First-principles data

CoAsP (space group No. 4) by r2SCAN -> formation energy -0.38 eV/atom
V6ZnGa2 (space group No. 2) by r2SCAN -> formation energy -0.14 eV/atom
MgPd6Ag2 (space group No. 136) by r2SCAN -> formation energy -0.22 eV/atom
SrIrSn5 (space group No. 123) by r2SCAN -> formation energy -0.29 eV/atom